Calculated properties

We ran transition-state theory on r2SCAN+rVV10 on the reaction N-H* + Ru(EtCp)2 → N-Ru(EtCp)* + EtCpH (Ru(EtCp)2 = bis(ethylcyclopentadienyl)ruthenium) at a full inhibitor layer of (dimethylamino)trimethylsilane (bound by SiMe3(NMe2) + H* → SiC3H9* + C2H7N; 2.5 per nm²) on amorphous Si2N2O surface model with NH2, OH and NH groups at respective areal densities of 1.7, 3.4 and 3.4 nm⁻² (cell footprint 1.18 nm², gas pressure set to 10 Pa) (remark: not checked against measurements; a higher saddle may lie on the way; from a constrained structure, not a true saddle; its edge-sharing tetrahedra may be unusually reactive; one patch of a glass that a learned potential made; the slab has a lower form; with estimated vibrations) and found that its activation energy of the reaction from the adsorbed state, from the local Arrhenius slope at 250 °C is 3.37 eV, its log₁₀ of the Arrhenius prefactor for the surface reaction starting from the adsorbed state, in s⁻¹, at 250 °C is 12.8, its log10 of the forward rate constant from the adsorbed state (s⁻¹) at 250 °C is -19.7, its log10 of the backward rate constant (s⁻¹) at 250 °C is 10.0 and its log10 of the reactive sticking coefficient at 250 °C is -32.5.

We ran transition-state theory on optB88-vdW//r2SCAN+rVV10 on the reaction Ru(EtCp)2 → C14H17Ru* + H* (by C-H scission, on the surface's metal atoms; Ru(EtCp)2 = bis(ethylcyclopentadienyl)ruthenium) at a full inhibitor layer of aniline (bound by aniline + OH* → C6H6N* + H2O; 3.8 per nm²), less one molecule per cell, on model Ru native oxide: disordered RuO2 overlayer on Ru(0001), 3.8 OH per nm² (cell footprint 1.57 nm², gas pressure set to 10 Pa) (remark: not checked against measurements; its electronic state is in doubt; one patch of a glass that a learned potential made; other bonds change too; the inhibitors move aside, over an unknown barrier; with estimated vibrations) and found that its activation energy of the reaction from the adsorbed state, from the local Arrhenius slope at 250 °C is 1.07 eV, its log10 of the forward rate constant from the adsorbed state (s⁻¹) at 250 °C is 3.2, its log10 of the backward rate constant (s⁻¹) at 250 °C is 9.7 and its log10 of the gross forward rate per site in s⁻¹ at 250 °C, not corrected for the reverse reaction is 2.8.

When the reaction N-H* + MoF6 → N-MoF5* + HF on TiN(111), with a full layer of NH in the places of the next N (0.93 nm² cell, gas at 10 Pa) is calculated with transition-state theory on rev-vdW-DF2//r2SCAN+rVV10 (remark: this method missed its lab check on sticking probabilities; crowded by its periodic images; the adsorbed molecule is an ion), the activation energy of the reaction from the adsorbed state, from the local Arrhenius slope at 250 °C is 1.67 eV and the log10 of the forward rate constant from the adsorbed state (s⁻¹) at 250 °C is -5.3.

We ran transition-state theory on r2SCAN+rVV10 on the reaction [C5H7O2]* + HfCp(OMe)3 → OMe* + [C5H7O2]Hf(C5H5)(OMe)2* (HfCp(OMe)3 = (cyclopentadienyl)trimethoxohafnium) at a full inhibitor layer of acetylacetone (enol) (bound by Hacac → C5H7O2* + ½ H2; 2.7 per nm²) on bare Cu(111) (1.48 nm² cell, gas at 10 Pa) (remark: not checked against measurements; a higher saddle may lie on the way; an unconfirmed saddle; with estimated vibrations) and found that its activation energy of the reaction from the adsorbed state, from the local Arrhenius slope at 250 °C is 0.88 eV, its log₁₀ of the Arrhenius prefactor for the surface reaction starting from the adsorbed state, in s⁻¹, at 250 °C is 10.5, its log10 of the forward rate constant from the adsorbed state (s⁻¹) at 250 °C is 2.1 and its log10 of the gross forward rate per site in s⁻¹ at 250 °C, not corrected for the reverse reaction is -7.1.

We ran transition-state theory on r2SCAN+rVV10 on the reaction O-H* + MoO2Cl2 → O-MoO2Cl* + HCl at a full inhibitor layer of butylphosphonic acid (bound by BuPO3H2 → PC4H10O3* + H*; 2.8 per nm²) on w-CoO(0001) with a bridging OH density of 5.7 × 10¹⁴ cm⁻² (Co native oxide model) (cell footprint 1.40 nm², gas pressure set to 10 Pa) (remark: not checked against measurements; an unconfirmed saddle; its electronic state is in doubt; with estimated vibrations) and found that its activation energy of the reaction from the adsorbed state, from the local Arrhenius slope at 400 °C is 0.89 eV, its log₁₀ of the Arrhenius prefactor for the surface reaction starting from the adsorbed state, in s⁻¹, at 400 °C is 13.2, its log10 of the forward rate constant from the adsorbed state (s⁻¹) at 400 °C is 6.6 and its log10 of the reactive sticking coefficient at 400 °C is -3.8.

When the reaction Si3H8 → SiH(SiH3)2* + H* on unpassivated, adsorbate-free p(2x2) Ge(100) with asymmetric surface dimers (cell footprint 1.28 nm², gas pressure set to 10 Pa) is calculated with transition-state theory on optB88-vdW//r2SCAN+rVV10 (remark: r2SCAN+rVV10 missed its lab check on sticking probabilities; a lower path may exist), the activation energy of the reaction from the adsorbed state, from the local Arrhenius slope at 250 °C is 0.53 eV, the log10 of the forward rate constant from the adsorbed state (s⁻¹) at 250 °C is 8.1, the log10 of the backward rate constant (s⁻¹) at 250 °C is -2.9 and the log10 of the reactive sticking coefficient at 250 °C is -4.2.

We ran transition-state theory on optB88-vdW//r2SCAN+rVV10 on the reaction MoH2(C5H5)* + H2 → MoH3* + CpH on methylated amorphous SiO2 (a model of SiOCH), with 2.8 Si-CH3 and 1.4 OH per nm², carrying the product of O-H* + MoCp2H2 → O-MoH2(C5H5)* + CpH (cell footprint 1.45 nm², gas pressure set to 10 Pa) (remark: not checked against measurements; a higher saddle may lie on the way; an unconfirmed saddle; one patch of a glass that a learned potential made; the slab may have a lower form) and found that its activation energy of the reaction from the adsorbed state, from the local Arrhenius slope at 250 °C is 0.80 eV, its log10 of the forward rate constant from the adsorbed state (s⁻¹) at 250 °C is 4.8 and its log10 of the reactive sticking coefficient at 250 °C is -28.0.

When the reaction [C6H6N]* + HfCl4 → Cl* + [C6H6N]HfCl3 at a full inhibitor layer of aniline (bound by aniline → C6H6N* + ½ H2; 3.5 per nm²) on 0.50 ML O/W(110) in the (2×1) phase (3-fold hollow sites) (cell footprint 1.70 nm², gas pressure set to 10 Pa) is calculated with transition-state theory on r2SCAN+rVV10 (remark: not checked against measurements; from a constrained structure, not a true saddle; the top may be a constrained point on the way into the layer; with estimated vibrations), the activation energy of the reaction from the adsorbed state, from the local Arrhenius slope at 250 °C is 1.46 eV, the log₁₀ of the Arrhenius prefactor for the surface reaction starting from the adsorbed state, in s⁻¹, at 250 °C is 12.7, the log10 of the forward rate constant from the adsorbed state (s⁻¹) at 250 °C is -1.4 and the log10 of the reactive sticking coefficient at 250 °C is -14.6.

We ran transition-state theory on HSE06-D3(BJ)//r2SCAN+rVV10 on the reaction Mo(PhEt)(PhEt·H)* + H2 → MoH(PhEt)* + PhEt·H2 on a-Al2O3 (7.2 OH/nm²) bearing O-Mo(PhEt)(PhEt·H)* formed by O-H* + Mo(PhEt)2 → O-Mo(PhEt)(PhEt·H)* (cell footprint 2.22 nm², gas pressure set to 10 Pa) (remark: not checked against measurements; a lower path may exist; a spin crossing wasn't calculated; a structure isn't fully relaxed; an unconfirmed saddle; its electronic state is in doubt; one patch of a glass that a learned potential made; the saddle may be that of another motion; the slab has a lower form; with estimated vibrations) and found that its activation energy of the reaction from the adsorbed state, from the local Arrhenius slope at 250 °C is 1.35 eV, its log10 of the forward rate constant from the adsorbed state (s⁻¹) at 250 °C is -1.1, its log10 of the backward rate constant (s⁻¹) at 250 °C is 9.7 and its log10 of the reactive sticking coefficient at 250 °C is -14.1.

When the reaction MoO2Br* + H2 → MoHO2* + HBr on non-crystalline Ta2O5 with 4.7 OH nm⁻², on which O-H* + MoO2Br2 → O-MoO2Br* + HBr has taken place (cell footprint 1.27 nm², gas pressure set to 10 Pa) is calculated with transition-state theory on optB88-vdW//r2SCAN+rVV10 (remark: not checked against measurements; one patch of a glass that a learned potential made; the adsorbed and transition states count from slightly different forms of the surface; the precursor's own reaction is doubtful; the slab has a lower form), the activation energy of the reaction from the adsorbed state, from the local Arrhenius slope at 250 °C is 1.53 eV and the log10 of the forward rate constant from the adsorbed state (s⁻¹) at 250 °C is -4.9.

When the reaction Ru(dmbd)(CO)3 → Ru(dmbd)(CO)2* + CO (Ru(dmbd)(CO)3 = tricarbonyl(2,3-dimethylbutadiene)ruthenium) on 4H-SiC(0001), with one OH on each top Si atom (0.98 nm² cell, gas at 10 Pa) is calculated with transition-state theory on rev-vdW-DF2//r2SCAN+rVV10 (remark: this method missed its lab check on sticking probabilities; from a constrained structure, not a true saddle; on the hexagonally stacked one of this polytype's two terraces; with estimated vibrations), the activation energy of the reaction from the adsorbed state, from the local Arrhenius slope at 250 °C is 2.04 eV, the log10 of the forward rate constant from the adsorbed state (s⁻¹) at 250 °C is -8.6 and the log10 of the reactive sticking coefficient at 250 °C is -22.9.

We ran transition-state theory on r2SCAN+rVV10 on the reaction HfCl4 → HfCl4* (between the inhibitors) at a full inhibitor layer of 3-hexyne (bound by hexyne → C6H9* + ½ H2; 3.2 per nm²), less one molecule per cell, on bare cubic TaN(100), distorted (1.54 nm² cell, gas at 10 Pa) (remark: not checked against measurements; from a constrained structure, not a true saddle; its electronic state is in doubt; the ideal slab's distortion is peculiar to this cell; the top may be a constrained point on the way into the layer; with estimated vibrations) and found that its activation energy of the reaction from the adsorbed state, from the local Arrhenius slope at 250 °C is 0.67 eV, its log₁₀ of the Arrhenius prefactor for the surface reaction starting from the adsorbed state, in s⁻¹, at 250 °C is 13.5, its log10 of the forward rate constant from the adsorbed state (s⁻¹) at 250 °C is 7.1, its log10 of the backward rate constant (s⁻¹) at 250 °C is -13.9 and its log10 of the reactive sticking coefficient at 250 °C is -0.4.

We ran transition-state theory on r2SCAN+rVV10 on the reaction HfCl4 → HfCl3* + Cl* at a full inhibitor layer of (dimethylamino)trimethylsilane (bound by SiMe3(NMe2) → SiC5H14N* + ½ H2; 2.0 per nm²), less one molecule per cell, on bare Rh(111) slab (cell footprint 0.99 nm², gas pressure set to 10 Pa) (remark: not checked against measurements; r2SCAN+rVV10's magnetism here may be an artefact; with estimated vibrations) and found that its activation energy of the reaction from the adsorbed state, from the local Arrhenius slope at 250 °C is 0.31 eV, its log₁₀ of the Arrhenius prefactor for the surface reaction starting from the adsorbed state, in s⁻¹, at 250 °C is 13.1, its log10 of the forward rate constant from the adsorbed state (s⁻¹) at 250 °C is 10.1, its log10 of the backward rate constant (s⁻¹) at 250 °C is 6.7 and its log10 of the gross forward rate per site in s⁻¹ at 250 °C, not corrected for the reverse reaction is 4.1.

We ran transition-state theory on rev-vdW-DF2//r2SCAN+rVV10 on the reaction Ru(EtCp)2 → C14H17Ru* + H* (by C-H scission; Ru(EtCp)2 = bis(ethylcyclopentadienyl)ruthenium) at a full inhibitor layer of phenol (bound by phenol → C6H5O* + ½ H2; 2.5 per nm²), less one molecule per cell, on bare Ru(0001) slab (cell footprint 1.57 nm², gas pressure set to 10 Pa) (remark: not checked against measurements; an unconfirmed saddle; with estimated vibrations) and found that its activation energy of the reaction from the adsorbed state, from the local Arrhenius slope at 250 °C is 0.55 eV, its log10 of the forward rate constant from the adsorbed state (s⁻¹) at 250 °C is 7.5, its log10 of the backward rate constant (s⁻¹) at 250 °C is 0.5 and its log10 of the reactive sticking coefficient at 250 °C is -3.3.

We ran transition-state theory on HSE06-D3(BJ)//r2SCAN+rVV10 on the reaction Mo(cht)(CO)2* + H2 → Mo(cht)(CO)2(H2) (which leaves the surface) on amorphous HfO2 with 6.7 OH per nm², carrying the product of Mo(cht)(CO)3 → Mo(cht)(CO)2* + CO (1.19 nm² cell, gas at 10 Pa) (remark: not checked against measurements; a higher saddle may lie on the way; one patch of a glass that a learned potential made; the precursor's own reaction is doubtful; the reference surface relaxed to a lower form; the surface rearranged as it relaxed) and found that its activation energy of the reaction from the adsorbed state, from the local Arrhenius slope at 250 °C is 0.75 eV, its log10 of the forward rate constant from the adsorbed state (s⁻¹) at 250 °C is 4.4, its log10 of the backward rate constant (s⁻¹) at 250 °C is 7.1 and its log10 of the reactive sticking coefficient at 250 °C is -9.2.

We ran transition-state theory on r2SCAN+rVV10 on the reaction HfCl4 → HfCl3* + Cl* at a full inhibitor layer of aniline (bound by aniline + OH* → C6H6N* + H2O; 4.9 per nm²), less one molecule per cell, on hydroxylated wurtzite ZnO(0001), with 5.6 bridging OH per nm² (1.44 nm² cell, gas at 10 Pa) (remark: not checked against measurements; from a constrained structure, not a true saddle; the polar slab has an unscreened field; the top may be a constrained point on the way into the layer; with estimated vibrations) and found that its activation energy of the reaction from the adsorbed state, from the local Arrhenius slope at 250 °C is 0.95 eV, its log₁₀ of the Arrhenius prefactor for the surface reaction starting from the adsorbed state, in s⁻¹, at 250 °C is 11.6, its log10 of the forward rate constant from the adsorbed state (s⁻¹) at 250 °C is 2.5 and its log10 of the reactive sticking coefficient at 250 °C is -9.6.

We ran transition-state theory on optB88-vdW//r2SCAN+rVV10 on the reaction C4H12NSi* + H2O → C4H13NOSi + H* at a full inhibitor layer of bis(dimethylamino)dimethylsilane (bound by SiMe2(NMe2)2 + H* → SiC4H12N* + C2H7N; 2.0 per nm²) on amorphous MoO3 with 4.1 OH per nm² (a model of molybdenum's native oxide) (1.46 nm² cell, gas at 10 Pa) (remark: r2SCAN+rVV10 missed its lab check on layers' densities and losses; from a constrained structure, not a true saddle; one patch of a glass that a learned potential made; with estimated vibrations) and found that its activation energy of the reaction from the adsorbed state, from the local Arrhenius slope at 250 °C is 0.73 eV, its log10 of the forward rate constant from the adsorbed state (s⁻¹) at 250 °C is 8.3 and its log10 of the reactive sticking coefficient at 250 °C is -8.0.

We ran transition-state theory on optB88-vdW//r2SCAN+rVV10 on the reaction [C4H9S]* + Ru(EtCp)2 → EtCp* + [C4H9S]Ru(EtCp) (Ru(EtCp)2 = bis(ethylcyclopentadienyl)ruthenium) at a full inhibitor layer of butanethiol (bound by BuSH + OH* → C4H9S* + H2O; 5.8 per nm²), less one molecule per cell, on hydroxylated h-La2O3(0001) with 10.0 OH nm⁻² (cell footprint 1.20 nm², gas pressure set to 10 Pa) (remark: not checked against measurements; from a constrained structure, not a true saddle; other bonds change too; the slab has a lower form; the surface has many forms, and lower ones may exist; with estimated vibrations) and found that its activation energy of the reaction from the adsorbed state, from the local Arrhenius slope at 250 °C is 6.38 eV, its log10 of the forward rate constant from the adsorbed state (s⁻¹) at 250 °C is -48.7 and its log10 of the reactive sticking coefficient at 250 °C is -57.7.

When the reaction Si-H* + HfCl4 → Si-Cl* + HfHCl3 on Si(110):H with one Si–H bond per top-layer atom (cell footprint 1.25 nm², gas pressure set to 10 Pa) is calculated with transition-state theory on ωB97M-V//r2SCAN+rVV10 (remark: r2SCAN+rVV10 missed its lab check on sticking probabilities), the activation energy of the reaction from the adsorbed state, from the local Arrhenius slope at 250 °C is 1.49 eV, the log10 of the forward rate constant from the adsorbed state (s⁻¹) at 250 °C is -2.4, the log10 of the backward rate constant (s⁻¹) at 250 °C is 7.4 and the log10 of the reactive sticking coefficient at 250 °C is -15.2.

When the reaction O-H* + HfCl4 → O-HfCl3* + HCl at a full inhibitor layer of (dimethylamino)trimethylsilane (bound by SiMe3(NMe2) + H* → SiC3H9* + C2H7N; 3.3 per nm²), less one molecule per cell, on OH/H-terminated Si0.5Ge0.5(100) (Si-OH and Ge-H on every dimer, alternating from side to side along the row) (cell footprint 1.22 nm², gas pressure set to 10 Pa) is calculated with transition-state theory on rev-vdW-DF2//r2SCAN+rVV10 (remark: not checked against measurements; one random arrangement of the alloy; with estimated vibrations), the activation energy of the reaction from the adsorbed state, from the local Arrhenius slope at 250 °C is 0.73 eV, the log10 of the forward rate constant from the adsorbed state (s⁻¹) at 250 °C is 6.1, the log10 of the backward rate constant (s⁻¹) at 250 °C is 11.3 and the log10 of the reactive sticking coefficient at 250 °C is -3.3.

When the reaction [C8H17O3P]H* + Hf(NMe2)4 → [C8H17O3P]Hf(NMe2)3* + HNMe2 (Hf(NMe2)4 = tetrakis(dimethylamido)hafnium) at a full inhibitor layer of octylphosphonic acid (bound by OctPO3H2 + NH2* → PC8H18O3* + NH3; 4.3 per nm²), less one molecule per cell, on amorphous Si3N4 with 4.3×10¹⁴ cm⁻² NH2 and 4.3×10¹⁴ cm⁻² NH (cell footprint 1.16 nm², gas pressure set to 10 Pa) is calculated with transition-state theory on rev-vdW-DF2//r2SCAN+rVV10 (remark: not checked against measurements; from a constrained structure, not a true saddle; its edge-sharing tetrahedra may be unusually reactive; one patch of a glass that a learned potential made; the reference layer relaxed to a lower form; the slab has a lower form; with estimated vibrations), the activation energy of the reaction from the adsorbed state, from the local Arrhenius slope at 250 °C is 1.32 eV, the log10 of the forward rate constant from the adsorbed state (s⁻¹) at 250 °C is -4.1, the log10 of the backward rate constant (s⁻¹) at 250 °C is 5.2 and the log10 of the reactive sticking coefficient at 250 °C is -18.5.

When the reaction O-H* + MoCl5 → O-MoCl4* + HCl on GaN(0001) fully covered by OH and H2O in a 3:1 ratio, one per top Ga site (cell footprint 1.05 nm², gas pressure set to 10 Pa) is calculated with transition-state theory on rev-vdW-DF2//r2SCAN+rVV10 (remark: this method missed its lab check on sticking probabilities; a higher saddle may lie on the way; a lower, reacted state exists; includes a surface proton's move; other bonds change too; the polar slab has an unscreened field; the slab has a lower form), the activation energy of the reaction from the adsorbed state, from the local Arrhenius slope at 250 °C is 1.12 eV and the log10 of the forward rate constant from the adsorbed state (s⁻¹) at 250 °C is 1.8.

When the reaction MoO2Br* + H2 → MoHO2* + HBr on Cu2O(100) terminated by 5.6 bridging OH per nm² (native Cu oxide model) with the chemisorbed product of MoO2Br2 at O-H*, namely O-MoO2Br*, after HBr is eliminated (cell footprint 1.43 nm², gas pressure set to 10 Pa) is calculated with transition-state theory on HSE06-D3(BJ)//r2SCAN+rVV10 (remark: not checked against measurements), the activation energy of the reaction from the adsorbed state, from the local Arrhenius slope at 250 °C is 1.43 eV, the log10 of the forward rate constant from the adsorbed state (s⁻¹) at 250 °C is -3.7, the log10 of the backward rate constant (s⁻¹) at 250 °C is 8.4, the Arrhenius activation energy for desorption of the gaseous product at 250 °C is 0.31 eV, the log10 k_des (k_des in s⁻¹) for the gaseous product at 250 °C is 11.6 and the log10 of the reactive sticking coefficient at 250 °C is -16.3.